Calculated properties

Compound  Space group  Case  Theory  Remark  Result
corundum (Al2O3)  -  (Cl_O + F_O) complex, charge -1, spin 1/2, about C1 symmetry, nucleus: F with 3 Al at 1.80 to 2.03 Å and 1 O at 2.06 Å, part of the defect, 1.8 Å from the atom with the most spin  HSE06  this charge is never the stable one; in a test radical the isotropic part was over 25% off the all-electron value  ¹⁹F principal hyperfine coupling constant (smallest in magnitude) -40.8 MHz; intermediate-magnitude principal value of the ¹⁹F hyperfine tensor -55.9 MHz; largest-magnitude ¹⁹F HFC tensor principal component 121 MHz; core-electron contribution A1c to the ¹⁹F Fermi contact term -36.9 MHz
hexagonal La2O3  -  (Al_La + V_O) complex, charge +1, spin 1/2, on the O site with 6 La at a mean 2.73 Å, about Cs symmetry, nucleus: La with 7 O at 2.35 to 2.77 Å, 3.82 Å from the atom with the most spin, mean of 2 alike  r2SCAN on HSE06 geometries  the isotropic part lacks core polarization  A_iso(¹³⁹La) 13.9 MHz; ¹³⁹La dipolar hyperfine term A_dip (A∥ = A_iso + 2A_dip) 0.19 MHz
In-substituted Zn0.67Mg0.33O in the rocksalt structure (cation-site occupancy: 12.5% In, 6.25% compensating vacancies)  -  zero stress, one Zn23Mg16In6O48 special quasirandom structure (SQS)  r2SCAN+rVV10  not checked against measurements  a-axis length 4.290 Å
(111) face of silicon with all top-layer atoms singly terminated by OH  -  etch step (*Si)3Si(OH) + HF(g) + HF(g) → (*Si)2SiF(OH) + *SiH + HF(g) (HF breaking the Si-Si back bond, with a second HF as the proton's relay), lateral cell size: 1.15 nm²  transition-state theory on HSE06-D3(BJ)//r2SCAN+rVV10 with a CCSD(T) cluster correction  r2SCAN+rVV10 missed its lab check on barriers  decadic logarithm of the barrier-crossing rate constant in s⁻¹ from the adsorbed state at 25 °C -24.9; decadic logarithm of the barrier-crossing rate constant in s⁻¹ from the adsorbed state at 250 °C -8.1; decadic logarithm of the barrier-crossing rate constant in s⁻¹ from the adsorbed state at 600 °C 0.9
dissociation of adsorbed O3 into adsorbed O2 and O on Ir(111) at an EtCp precoverage of 1.2 nm⁻²  -  periodic surface cell of 1.61 square nanometres  harmonic transition-state theory on rev-vdW-DF2  this method missed its lab check on clean surfaces' barriers; no saddle, as the path falls straight to the products  log10 of the reverse rate constant in s⁻¹ at 300 °C, per site at unit coverages -5.1; decadic logarithm of the reactive sticking coefficient at 300 °C in the absence of blocking by the layer 0.0
cleavage of the Si–O bond by H3PO4 in water for the Si(OH)3-OSiH3 cluster model of SiO2  -  associative pathway, 4 additional explicit waters, etchant concentration 1 mol/L  LC-ωPBE-D3(BJ)/SMD//B3LYP-D4  this method missed its lab check; in ωB97M-V/SMD it lies below a neighboring minimum, so is no barrier from that side  ΔG_TS1 referenced to the separate reactants (Si–O bond making and H transfer, T = 25 °C) 55.8 kJ/mol
the gas-phase protolysis SiH3N(CH3)2 + CH3CH(CH3)OH → SiH2(N(CH3)2)(OCH(CH3)2) + H2  -  -  transition-state theory with Eckart tunneling on CCSD(T)//ωB97X-D3(BJ)  the same calculation in ωB97M-V missed its lab check on rates  log10 of the high-pressure-limit rate constant (cm³ molecule⁻¹ s⁻¹) at 100 °C -31.7; log10 of the high-pressure-limit rate constant (cm³ molecule⁻¹ s⁻¹) at 200 °C -28.5; log10 of the high-pressure-limit rate constant (cm³ molecule⁻¹ s⁻¹) at 300 °C -26.4; log10 of the high-pressure-limit rate constant (cm³ molecule⁻¹ s⁻¹) at 400 °C -24.8
silicon vacancy close to the Si(111)/Si3N4 interface  -  3.7 Å into the Si from interface 1, Si coordination 4  HSE06  one site in one model; the defect moves or rebonds away from this site; this method missed its lab check  effective electron correlation energy, U_eff, of the defect in charge state +1 -0.91 eV; effective electron correlation energy, U_eff, of the defect in charge state 0 1.66 eV; effective electron correlation energy, U_eff, of the defect in charge state -1 0.52 eV
cubic NbN  Fm-3m  [221] tensile deformation with full transverse and shear relaxation  r²SCAN  in r2SCAN the structure is unstable, or nearly so, even before it's strained  small-strain Young's modulus 199 GPa
clean Si(001)-2×1 with +3.0% in-plane biaxial strain  -  reaction S (adatom) + Si (top layer) → S (top layer) + Si (adatom) (an adatom's exchange into the top layer), 2.51 nm² simulation cell  transition-state theory on HSE06-D3(BJ)//r2SCAN+rVV10  not checked against measurements; a bare dimer is flat rather than buckled in some state; a lower path may exist; a structure isn't fully relaxed; on this stretched face a flat dimer may be lower; this method's largest rise lies between other states  log₁₀ of the first-order rate constant for crossing the barrier from an intermediate, in s⁻¹, at 400 °C -4.1; log₁₀ of the first-order rate constant for crossing the barrier from an intermediate, in s⁻¹, at 600 °C -0.1; log₁₀ of the first-order rate constant for crossing the barrier from an intermediate, in s⁻¹, at 800 °C 2.4; log₁₀ of the first-order rate constant for crossing the barrier from an intermediate, in s⁻¹, at 1000 °C 4.2
SnS-structured monolayer SnSiSSe with Si and S uppermost and Sn and Se lowermost  -  coherent polarization reversal at fixed lattice  r2SCAN+rVV10  not checked against measurements; the gap closes away from the polar form, so it's sensitive to the k-mesh  activation barrier for polarization switching 911.43 meV per 4-atom cell
cubic Mo  Im-3m  pair of substitutional manganese (replacing molybdenum) and interstitial hydrogen atoms, separated by 1.75 Å, 2 host atoms adjacent to both, 3 Mo around H, 108-site supercell  PBEsol on rescaled r2SCAN geometries  not checked against measurements; the functionals find different magnetic states  binding energy Eb (positive values indicate an attractive interaction) 0.298 eV
Si vacancy close to the SiO2/strained Si0.75Ge0.25(110) interface (in-plane lattice constant of Si)  -  in the Si0.75Ge0.25, 2.9 Å away from interface 1, site bonded to 2 germanium and 2 silicon atoms  r²SCAN  one site in one model; includes a wider rearrangement of the stack; the carrier is trapped on other atoms nearby; its rebonding leaves an atom further out short of a bond; not converged with the cell's size; the same calculation in HSE06 missed its lab check  effective electron correlation energy, U_eff, of the defect in charge state 0 0.89 eV; effective electron correlation energy, U_eff, of the defect in charge state -1 -0.09 eV
zinc-blende AlP  F-43m  Au_Al  r²SCAN  -  Bader charge on Au for defect charge state q = -1 -0.20 e; Bader charge on Au for defect charge state q = -2 -0.26 e
the third transition state in the aqueous cleavage of the Si-N bond of SiF3-N(SiH3)2 (a cluster model of silicon nitride) by water  -  2 further explicit waters, in pure water, associative path; at this point: Si-O breaks and H transfer  B3LYP-D4/C-PCM  -  d(Si–N) for the bond to the leaving group 1.733 Å; imaginary-mode frequency νi (magnitude) 42 cm^-1
amorphous InZnO_x (In/Zn = 2/1)  -  In atom (bonded to 5 O; 3.78 Å from the defect) at interstitial H (charge -1; as H on metal; nearest metals Zn at 1.6 Å, Zn at 1.7 Å, In at 2.9 Å, In at 3.3 Å and Zn at 3.6 Å)  r²SCAN  not checked against measurements; a learned potential made the glass; usually not the lowest form at this charge; includes a lasting rearrangement of the glass; without the cell's charged background, about 0.2 eV higher per unit of positive charge; with the core hole its sign may differ  In 1s binding energy shift in the initial-state approximation, relative to the In mean in the pristine film 0.17 eV; initial-state indium 1s core-electron binding energy minus that of the same atom without the defect 0.12 eV
RuO4/TiN(111) (Ti-terminated, clean)  -  1.08 intact molecules per nm²  r2SCAN+rVV10  partly dissociated, with a bond stretched by over 18%; may include a change of the slab's magnetic state; the slab's magnetism is unchecked; the slab's magnetism is probably much exaggerated; at best metastable, as a reacted form is lower in r2SCAN+rVV10  adsorbate charge state from Bader charge analysis (net charge, electron gain negative) -3.33 e; ΔΦ_ads 0.35 eV; adsorbate spin magnetic moment from Hirshfeld partitioning (absolute value) 0.03 μB
SiO2 (nitrided) on SiC (4H polytype, polar planes)  -  O atom (bonded to 1 H at 1.02 Å and 1 Si at 1.58 Å with an angle of 109°; bonded to the added H; 1.3 Å into the amorphous SiO2 from the interface at the C face (000-1) of 4H-SiC) at interstitial H (charge -1; 0.5 Å into the amorphous SiO2 from the interface at the C face (000-1) of 4H-SiC) in a stack  r2SCAN ΔSCF on HSE06 geometries  atoms' shifts narrowly missed their lab check; one small model of the interface; its carriers may lie in a trap of the stack's own; the H stays a proton, with its electrons on the stack's own atoms  ΔBE (O 1s, same atom, with defect minus without) -2.04 eV
solid Nd(C2H12B2N)3(thf) (C2H12B2N has SMILES [BH3-][N+]([BH3-])(C)C)  -  molecular crystal, space group Pca21, 8 formula units per primitive cell, an ordered model of a disordered crystal  rev-vdW-DF2  -  average Nd–O bond length 2.514 Å; average Nd–B bond length 2.868 Å; nearest H–H distance between neighbouring molecules 1.91 Å; shortest C···H contact between neighbouring molecules 2.70 Å; shortest B···H contact between neighbouring molecules 2.89 Å
m-HfO2  -  (N_O + Ta_Hf) complex, charge +1, spin 1/2, on the O site with 3 Hf at a mean 2.08 Å, about C1 symmetry, nucleus: O with 3 Hf at 2.03 to 2.16 Å, 2.8 Å from the atom with the most spin  HSE06  this charge is never the stable one  Np↑ − Np↓ in the atom's PAW sphere 0.024 electrons
MgO  Fm-3m  B on Mg's site next to B on Mg's site, charge +2, atom: O with 1 B at 1.38 Å and 3 Mg at 2.07 to 2.15 Å, 1.4 Å from the defect  r²SCAN  -  O Bader charge q (ground state) -1.64 e; defect-induced change in the Bader charge on oxygen 0.03 e
gas-phase dissociative ionization e⁻ + SiCl3(iPr-amd) → SiCl3 + iPr-amd⁺ (rearranged) + 2 e⁻  -  iPr-amd: N,N'-diisopropylacetamidinato  ωB97M-V//ωB97X-D3(BJ)  not checked against measurements  reaction threshold energy from thermochemistry at 0 K 9.87 eV
the gas-phase dissociation LaCl2(OEt)⁺ → LaCl2⁺ + OEt  -  -  ωB97M-V//ωB97X-D3(BJ)  not checked against measurements; a structure keeps a stray imaginary mode  dissociation energy D_0 1.68 eV
amorphous In-Ga-Zn oxide (In:Ga:Zn = 1:4:1)  -  Zn atom (neighbours O at 1.96, 2.04, 2.04, 2.07 and 2.25 Å; nearest metal Ga at 3.03 Å; 3.2 Å from the defect) at an O vacancy (charge +2; the missing O was bonded to 1 In, 2 Ga and 1 Zn; nearest metals In at 2.4 Å, Ga at 2.5 Å, Zn at 2.7 Å, Ga at 2.8 Å and Zn at 3.2 Å)  LAK ΔSCF on r2SCAN geometries  not checked against measurements; a learned potential made the glass; includes a lasting rearrangement of the glass; without the cell's charged background, about 0.2 eV higher per unit of positive charge  ΔEB(Zn 2p) with respect to the pristine-film Zn average -0.18 eV
gaseous MoH2F2  -  name: difluorodihydridomolybdenum  G0W0@ωB97X-D3(BJ)//ωB97X-D3(BJ)  not checked against measurements; a ground state's spin is unsure  IE of occupied level 1, numbered from the top with degenerate levels merged 9.5 eV; IE of occupied level 2, numbered from the top with degenerate levels merged 10.2 eV; IE of occupied level 3, numbered from the top with degenerate levels merged 12.4 eV; IE of occupied level 4, numbered from the top with degenerate levels merged 12.4 eV; IE of occupied level 5, numbered from the top with degenerate levels merged 12.7 eV; IE of occupied level 6, numbered from the top with degenerate levels merged 12.7 eV
single-atom Cl adsorbate on free-standing puckered GeSe monolayer  -  -  r2SCAN+rVV10  not checked against measurements  formation energy of the neutral defect relative to gas-phase Cl2 -0.95 eV
bilayer of GaSe-type GaInTe2 (Te-Ga-In-Te from the bottom) with its upper layer shifted 5/12 of the cell's long diagonal from AbbA AccA stacking  -  sites lettered from the bottom, anions in capitals, AbbA BaaB is at 1/3  r2SCAN+rVV10  not checked against measurements  total energy relative to AbbA BaaB stacking 10.75 meV per unit cell; vdW gap d_vdW (atomic plane to atomic plane) 3.562 Å; potential step ΔV (upper minus lower vacuum) -232.6 mV
Nd-substituted CaTiO3 perovskite (2 Nd replacing Ca, 1 Ca vacancy, 8-f.u. cell)  -  lowest-energy configuration found, zero stress, space group Pmm2  r2SCAN+rVV10  not checked against measurements; 4f levels left out  O weight at the valence band maximum (VBM) 0.96; Ti character of the CBM 0.93
clean (100) surface of germanium with p(2×2) ordering of buckled dimers  -  C atom (in C4H13N2Si; bonded to 3 H and N; one of 4 alike) of the adsorbed product of the step SiH(NMe2)3 → SiH(NMe2)2* + NMe2*, areal coverage of 0.78 per square nanometer  r2SCAN+rVV10  the product may have lower forms  d(C–H) 1.09 Å; d(C–N) 1.48 Å; height above the topmost non-hydrogen atom of the adsorbate-free surface 2.0 Å
gaseous SiCpF  -  name: (cyclopentadienyl)fluorosilicon  binary-encounter-Bethe (BEB) theory on Hartree-Fock orbitals with an ωB97M-V threshold  this method missed its lab check  maximum total EI cross section 14.4 Å²
bare GaAs(110) with an in-plane strain of −3.0%  -  neutral Sb atom on As's site, 1.27 nm² simulation cell  HSE06-D3(BJ)//r2SCAN+rVV10  r2SCAN+rVV10 missed its lab check  segregation energy from the sixth atomic layer to the top atomic layer, negative if favourable -0.43 eV; ΔE_seg from layer 6 to layer 2, negative when the atom prefers layer 2 -0.08 eV; E_seg(6→3), negative = favourable -0.11 eV; E(layer 4) − E(layer 6) -0.01 eV
ZnO  -  Al_Zn, charge +1, C3v symmetry, local vibrational mode: the 3rd highest of 5, mostly of atoms other than the defect's Al  HSE06 at r2SCAN's lattice  its lab check passed, but had no case like this  harmonic frequency ω 665 cm^-1